DFT results

According to r2SCAN+rVV10, one H2S molecule on free-standing nanoporous graphene (a C10 unit of two fused rings removed, 8 edge atoms each passivated by one H) (translocation transition state) (remark: a lower path may be missing) has a d(COM–sheet mid-plane) of 0.10 Å, a lateral offset d_∥ of the centre of mass relative to the defect centre of 0.06 Å, an acute angle between the line from the molecule's S to the mean of its H and the sheet's normal of 59 degrees, a charge carried by the molecule according to Bader partitioning of 0.04 e, a nearest guest–sheet H–H distance of 2.11 Å and a shortest S(molecule)–H(sheet) distance of 2.55 Å.